DFT results

PBE gives Ba₂LaNbSe₆ (C2/m) a mean distance from the Se site to its first shell of neighbours of 2.594 Å. rev-vdW-DF2 predicts that Mg₃H₄O₅ (P-3m1) (uniaxially strained by -1% along [1-100]) has an electron effective mass of 0.44 m_e. PET-OMat-S+D3(BJ) (machine-learned potential) gives 3R-WS₂ (R3m) (under biaxial strain of -2.25% in the (0001) plane) an energy relative to the unstrained cell of 16.43 meV/atom and a mean in-plane stress, positive in tension of -6.812 GPa. PBEsol+U gives GeSiO₄ (P2₁/c) a volume of 8.7 Å³/atom. PBE+D3 gives Ag₂PbAsI (P3m1) (under biaxial strain of +1.5% in the (0001) plane) a computed band gap of 0.40 eV. HSE06 predicts that a 2D slab of GeBiInTe₄ (remark: doubtful) has an ionization potential of 5.42 eV. PET-OMat-S (machine-learned potential) predicts that Ga₄NPAs₂ (P-42m) (ordered Imm2 structure with 100% unlike-atom pairs) has a volume of 19.6 Å³/atom. PBEsol predicts that InAlPSb (Pmm2) (uniaxial [001] strain of +2.4%, laterally clamped) (remark: without LO-TO splitting) has a highest zone-center phonon of 351 cm-1. PBE gives Zn₃SSeTe (P3m1) (under biaxial strain of -1.5% in the (0001) plane) an energy relative to the unstrained cell of 4.272 meV/atom and a mean in-plane stress, positive in tension of -1.766 GPa. PBE predicts that ZrSiSe (P4/nmm) (remark: doubtful) has an elastic constant C44 of 78.69 GPa, a Poisson's ratio (Hill average) of 0.243, a longitudinal speed of sound in a polycrystal of 5.580 km/s, a transverse speed of sound in a polycrystal of 3.251 km/s and an elastic Debye temperature of 404.8 K. SevenNet-0 (machine-learned potential) gives Nb4As3P (P1) (P1 order with 50% unlike pairs) a shear modulus (Hill average) of 50.62 GPa, a Young's modulus (Hill average) of 136.0 GPa, a highest zone-centre vibration of the computed cell of 330.1 cm⁻¹, an energy relative to the Cm order of 9.000 meV/atom, a Poisson's ratio (Hill average) of 0.343 and a longitudinal speed of sound in a polycrystal of 5.347 km/s. PET-MAD-S 1.6 (machine-learned potential) predicts that Ga₃YN₄ (P-43m) has a volume of 12.9 Å³/atom.